reaction Ni(EtCp)2* → Ni(EtCp)* + (EtCp)* on Ni/Si-terminated NiSi(111) precovered with 1.3 (EtCp) per nm², 1.54 nm² surface supercell / harmonic transition-state theory on r2SCAN+rVV10//rev-vdW-DF2 (remark: the same calculation in rev-vdW-DF2 missed its lab check on clean surfaces' barriers; any barrier to entering the layer is left out; DFT didn't follow the whole path) / log10 of the reaction probability per collision from the gas (300 °C, if the layer doesn't block it): -1.3
the reaction N2H4* → 2 NH2* on Ru(10-15) precovered with 8.9 NH per nm², 1.35 nm² cell / harmonic transition-state theory on RPBE//rev-vdW-DF2 (remark: the layer rearranges into a higher form than its reference, and a lower one may exist; any barrier to entering the layer is left out) / log10 of the reaction probability per collision from the gas (300 °C, if the layer doesn't block it): -12.5
Ti(CH3)Cl3* → Ti(CH3)Cl2* + Cl* on H-precovered, Al-terminated Al3Ti(110) (17.1 H/nm²), 1.4 nm² surface supercell / harmonic transition-state theory on RPBE//rev-vdW-DF2 (remark: the search may have missed a lower arrangement of the layer; any barrier to entering the layer is left out; may be too fast, as any rise to the separated fragments isn't counted) / log10 of the reaction probability per collision from the gas (300 °C, if the layer doesn't block it): -6.7
reaction MoH2Cp2* → MoH2(Cp)* + (Cp)* on Mo(321) precovered with 6.6 CO per nm², 1.67 nm² surface supercell / harmonic transition-state theory on RPBE//rev-vdW-DF2 (remark: the barrier may be too high, as the path starts above the reactants' lowest state; may be too fast, as any rise to the separated fragments isn't counted) / log10 of the reaction probability per collision from the gas (300 °C, if the layer doesn't block it): -2.5
the reaction SiH3CH3* → CH3* + SiH3* on Si-terminated NbSi2(10-12) precovered with 16.3 F per nm², 1.53 nm² cell / harmonic transition-state theory on RPBE//rev-vdW-DF2 (remark: the layer has a lower arrangement that the search missed; the surface itself rearranges; the layer rearranges into a higher form than its reference, and a lower one may exist; may include a further rebuilding of the surface; a lower path, on which other bonds change too, may exist) / log10 of the reaction probability per collision from the gas (300 °C, if the layer doesn't block it): -50.3
the reaction AlCl3* → AlCl2* + Cl* on Al/Sc-terminated Al3Sc(111) precovered with 4.3 N(CH3)2 per nm², 1.16 nm² cell / harmonic transition-state theory on rev-vdW-DF2 (remark: this method missed its lab check on clean surfaces' barriers; the saddle has no imaginary mode on a rigid slab; the surface itself rearranges; may be too fast, as any rise to the separated fragments isn't counted) / log10 of the reaction probability per collision from the gas (300 °C, if the layer doesn't block it): 0.0
SiHCl3(ads) → SiHCl2(ads) + Cl(ads) over Cl-precovered (8.5 per nm²) Co/Si-terminated CoSi(100), 1.17 nm² surface supercell / harmonic transition-state theory on optB88-vdW//rev-vdW-DF2 (remark: the same calculation in rev-vdW-DF2 missed its lab check on clean surfaces' barriers; the saddle has no imaginary mode on a rigid slab; the layer rearranges into a higher form than its reference, and a lower one may exist; any barrier to entering the layer is left out) / log10 of the reaction probability per collision from the gas (300 °C, if the layer doesn't block it): -28.4
reaction Ir(C2H4)2(acac)* → Ir(C2H4)2* + acac* on Ir(211) precovered with 6.6 CH3 per nm², 1.82 nm² cell, acac: acetylacetonate / harmonic transition-state theory on rev-vdW-DF2 (remark: this method missed its lab check on clean surfaces' barriers; the barrier may be far too high, as the path may not begin at the reactant's lowest pose; any barrier to entering the layer is left out; DFT didn't follow the whole path; may be too fast, as any rise to the separated fragments isn't counted) / log10 of the reaction probability per collision from the gas (300 °C, if the layer doesn't block it): -8.7
the reaction Cu(P(CH3)3)(acac)* → Cu(acac)* + P(CH3)3* on Al-terminated θ-CuAl2(001) precovered with 5.5 CH3 per nm², 1.83 nm² cell, acac: acetylacetonate / harmonic transition-state theory on r2SCAN+rVV10//rev-vdW-DF2 (remark: the same calculation in rev-vdW-DF2 missed its lab check on clean surfaces' barriers; the saddle has no imaginary mode on a rigid slab; the surface itself rearranges; the layer rearranges into a higher form than its reference, and a lower one may exist; may be too fast, as any rise to the separated fragments isn't counted; further bonds break past the saddle) / log10 of the reaction probability per collision from the gas (300 °C, if the layer doesn't block it): 0.0
AlCl3* dissociation to AlCl2* and Cl* on the Al/Ni-terminated NiAl(110) surface with 22.4 preadsorbed Ni atoms per nm², 0.94 nm² surface supercell / harmonic transition-state theory on optB88-vdW//rev-vdW-DF2 (remark: the same calculation in rev-vdW-DF2 missed its lab check on clean surfaces' barriers; may be too fast, as any rise to the separated fragments isn't counted) / log10 of the reaction probability per collision from the gas (300 °C): 0.0
SiH3CH3* → SiH2CH3* + H* on Cl-precovered, Si-terminated TaSi2(10-12) (9.2 Cl/nm²), 1.53 nm² surface supercell / harmonic transition-state theory on rev-vdW-DF2 (remark: this method missed its lab check on clean surfaces' barriers; the layer has a lower arrangement that the search missed; the surface itself rearranges; the layer rearranges into a higher form than its reference, and a lower one may exist; may include a further rebuilding of the surface; the layer is metastable) / log10 of the reaction probability per collision from the gas (300 °C, if the layer doesn't block it): -11.4
the reaction HCOOH* → HCOO* + H* on Rh(211) precovered with 2.8 CH2CHCH2 per nm², 1.07 nm² cell / harmonic transition-state theory on r2SCAN+rVV10//rev-vdW-DF2 (remark: the same calculation in rev-vdW-DF2 missed its lab check on clean surfaces' barriers; any barrier to entering the layer is left out; the slab's lower magnetic state isn't used) / log10 of the reaction probability per collision from the gas (300 °C, if the layer doesn't block it): 0.0
the reaction H2* → 2 H* on Al-terminated γ-TiAl(110) precovered with 13.9 N per nm², 1.37 nm² cell / harmonic transition-state theory on rev-vdW-DF2 (remark: this method missed its lab check on clean surfaces' barriers; the layer has a lower arrangement that the search missed; the surface itself rearranges; counts from the reactant's rearranged layer; the top may be too high, as its layer is in a higher form than the reactant's; may include a further rebuilding of the surface; a lower path may have been missed) / log10 of the reaction probability per collision from the gas (300 °C, if the layer doesn't block it): -4.7
reaction RuCp2* → Ru(Cp)* + (Cp)* on Al-terminated RuAl(100) precovered with 16.1 H per nm², 1.61 nm² surface supercell / harmonic transition-state theory on RPBE//rev-vdW-DF2 (remark: any barrier to entering the layer is left out; the saddle is mainly another motion than the bond's breaking; may be too fast, as any rise to the separated fragments isn't counted) / log10 of the reaction probability per collision from the gas (300 °C, if the layer doesn't block it): -13.3
reaction SiH3N(CH3)2* → SiH2N(CH3)2* + H* on Si-terminated PtSi(011) (axes b < a < c) precovered with 3.8 CH3 per nm², 1.58 nm² surface supercell / harmonic transition-state theory on RPBE//rev-vdW-DF2 (remark: any barrier to entering the layer is left out; may be too fast, as any rise to the separated fragments isn't counted) / log10 of the reaction probability per collision from the gas (300 °C, if the layer doesn't block it): -13.8
the reaction HCl* → Cl* + H* on Ni-terminated δ-Ni2Si(100) (axes b < a < c) precovered with 5.7 Cl per nm², 1.05 nm² cell / harmonic transition-state theory on optB88-vdW//rev-vdW-DF2 (remark: the same calculation in rev-vdW-DF2 missed its lab check on clean surfaces' barriers; any barrier to entering the layer is left out) / log10 of the reaction probability per collision from the gas (300 °C, if the layer doesn't block it): 0.0
dissociation of HCN* into CH* and N* on the Si-terminated (112) surface of tetragonal WSi2 precovered with 12.1 N atoms/nm², 1.24 nm² surface supercell / harmonic transition-state theory on optB88-vdW//rev-vdW-DF2 (remark: the same calculation in rev-vdW-DF2 missed its lab check on clean surfaces' barriers; the layer has a lower arrangement that the search missed; the barrier may be too high, as the path starts above the reactants' lowest state; the saddle has no imaginary mode on a rigid slab; the surface itself rearranges; counts from the reactant's rearranged layer; the top may be too high, as its layer is in a higher form than the reactant's; may include a further rebuilding of the surface; a lower path, on which other bonds change too, may exist; the barrier may be too low, as DFT didn't follow the whole path; any barrier to entering the layer is left out) / log10 of the reaction probability per collision from the gas (300 °C, if the layer doesn't block it): -1.8